{"compound": "TiO₂ in the rutile structure with Ba on 1 of the Ti sites and 1 O site left vacant in 16 formula units", "system": "most stable configuration found, cell and ions fully relaxed, P1 symmetry, ideal rutile axes (a ≤ b)", "method": "DFT (LDA)", "remark": "not checked against measurements; the rutile cell is partly reconstructed; the rutile cell can't hold a distortion that may lower it; undoped rutile TiO2 comes out much too soft; includes local shifts around the defects", "average polar displacement of Ti along a [Å]": 0.157, "mean polar displacement Δ_Ti along b [Å]": 0.035, "average c-axis polar displacement of titanium atoms [Å]": 0.037}
{"compound": "N-substituted TiO₂ (rutile phase, 2 N replacing O, 1 O vacancy, 16 f.u. cell)", "system": "lowest-energy configuration in the search, zero-stress geometry, symmetry Cm, a ≤ b along the parent rutile axes", "method": "DFT (LDA)", "remark": "not checked against measurements; undoped rutile TiO2 comes out much too soft; includes local shifts around the defects", "average polar displacement of Ti along a [Å]": 0.019, "mean polar displacement Δ_Ti along b [Å]": 0.019, "average c-axis polar displacement of titanium atoms [Å]": 0.021}
{"compound": "rutile TiO₂–HfO₂ with (110) superlattice ordering", "system": "1/3 periodicity in cation planes, stress-free cell, space group Pm, ideal rutile frame with a ≤ b", "method": "DFT (PBEsol)", "remark": "not checked against measurements; undoped rutile TiO2 comes out much too soft", "average polar displacement of Ti along a [Å]": 0.128, "mean polar displacement Δ_Ti along b [Å]": 0.128, "average c-axis polar displacement of titanium atoms [Å]": 0.036}
{"compound": "perovskite-phase CaTiO₃", "system": "(001) film clamped to the lattice of SrMoO3, space group Pmn21, pseudocubic axes a ≤ b", "method": "DFT (PBEsol)", "remark": "not checked against measurements", "average polar displacement of Ti along a [Å]": 0.153, "mean polar displacement Δ_Ti along b [Å]": 0.153, "average c-axis polar displacement of titanium atoms [Å]": 0.000}
{"compound": "perovskite-type SrTiO₃ in which zirconium replaces 1 of the titanium atoms in 4 formula units", "system": "(001) layer biaxially strained by -3%, P4 space group, pseudocubic a axis no longer than b", "method": "r²SCAN+rVV10", "remark": "not checked against measurements; for one orientation of the dopants; omits the quantum motion that keeps real SrTiO3 non-polar; includes local shifts around the defects", "average polar displacement of Ti along a [Å]": 0.000, "mean polar displacement Δ_Ti along b [Å]": 0.000, "average c-axis polar displacement of titanium atoms [Å]": 0.122}
{"compound": "anatase TiO2 with 1 Ga for Ti and 1 interstitial H in 16 formula units", "system": "lowest arrangement found, stress-free, space group P1, the ideal anatase cell's axes a ≤ b", "method": "r²SCAN+rVV10", "remark": "not checked against measurements; includes local shifts around the defects", "average polar displacement of Ti along a [Å]": 0.010, "mean polar displacement Δ_Ti along b [Å]": 0.007, "average c-axis polar displacement of titanium atoms [Å]": 0.016, "ionic contribution to the polarization based on formal charges [μC/cm2]": 2.4}
{"compound": "anatase TiO2 with 2 Sc for Ti and 1 Mo for Ti in 8 formula units", "system": "lowest arrangement found, stress-free, space group Cm, the ideal anatase cell's axes a ≤ b", "method": "r²SCAN+rVV10", "remark": "not checked against measurements; includes local shifts around the defects", "average polar displacement of Ti along a [Å]": 0.000, "mean polar displacement Δ_Ti along b [Å]": 0.019, "average c-axis polar displacement of titanium atoms [Å]": 0.014}
{"compound": "anatase TiO2 with 1 Be for Ti and 1 O vacancy in 12 formula units", "system": "lowest arrangement found, stress-free, space group Cm, the ideal anatase cell's axes a ≤ b", "method": "DFT (PBEsol)", "remark": "not checked against measurements; includes local shifts around the defects", "average polar displacement of Ti along a [Å]": 0.000, "mean polar displacement Δ_Ti along b [Å]": 0.068, "average c-axis polar displacement of titanium atoms [Å]": 0.028, "ionic contribution to the polarization based on formal charges [μC/cm2]": 9.0}